Calculated properties

We ran RS-DDH on BaSWO₆ [P3] and found that its computed band gap is 5.77 eV.
We ran rev-vdW-DF2 on TaWGeSi₃ [P4mm] (-0.8% isotropic strain within the (100) plane) and found that its computed band gap is 0.00 eV.